HfSnMoTe₆ in #6 was studied in r2SCAN+rVV10, where its V/N equals 29.5 Å3/atom. Pt₃Ge₅ in #4 was studied in r2SCAN, where its V/N equals 17.9 Å3/atom. manganese diphosphide in #58 was studied in r2SCAN+rVV10, where its V/N equals 13.4 Å3/atom. Within r2SCAN, Ca4SnO5 in P21/c is found to have a V/N of 15.5 Å3/atom. Al2B5 in C2/m was studied in r2SCAN, where its V/N equals 8.8 Å3/atom. PrMn2GeSi in I4mm was studied in r2SCAN, where its V/N equals 18.7 Å3/atom. La₂NiInO₆ in #31 was studied in r2SCAN+U, where its V/N equals 12.8 Å3/atom. Zr₃Co₅Ni₁₆ in #215 was studied in r2SCAN, where its V/N equals 12.1 Å3/atom.